First-principles data

hafnium zirconium germanide HfZr3Ge4 [No. 8] / r²SCAN / density ρ: 8.287 g/cc / average nearest-neighbour interatomic distance: 2.676 Å / length of lattice vector a: 7.617 Å / b-axis lattice constant: 7.733 Å / c: 5.399 Å / conventional unit-cell parameter β: 110.6 degrees
HfZr2GeO8 [I-42m] / r²SCAN / density ρ: 7.112 g/cc / average nearest-neighbour interatomic distance: 1.943 Å / length of lattice vector a: 5.006 Å / c: 10.46 Å / average distance between Zr and its 4 nearest neighbours: 2.045 Å / average distance between Hf and its 4 nearest neighbours: 2.166 Å